DFT results

We ran HSE06 on Nb₂RuCu₃ (No. 194) and found that its computed band gap is 0.00 eV.